compound  space group  functional  Nb-site bond length averaged over the 6 nearest neighbours [angstrom]
TiNbS3Se  Cm  r2SCAN+rVV10  2.489
Nb3S3SeTe2  #8  r2SCAN+D3(BJ)  2.603
Nb3S5Te  Cm  rVV10  2.561